DFT results

| Crystal | Space group | Case | Functional | Result |
|---|---|---|---|---|
| orthorhombic VCr$_{2}$(010) surface | Cmcm | thickness t = 12.2 Å | PBEsol | density of states within about 0.2 eV of the Fermi energy 0.804 states/eV per atom |
| cubic CeAgCd$_{2}$ | Fm$\bar{3}$m | - | HISS | density of states within about 0.2 eV of the Fermi energy 0.340 states/eV per atom; spin polarisation in the vicinity of the Fermi level -9.10 %; maximum site-projected spin moment 0.997 μB |